DFT results

* diamond cubic Si [Fd-3m], Ce on Si's site: DFT-HSE06 closest cerium–silicon distance, charge state +1 2.73 angstrom, Ce dopant offset from the lattice site at q = +1 1.15 angstrom, closest cerium–silicon distance, charge state 0 2.77 angstrom, Ce dopant offset from the lattice site at q = 0 1.12 angstrom, closest cerium–silicon distance, charge state -1 2.77 angstrom, Ce dopant offset from the lattice site at q = -1 1.10 angstrom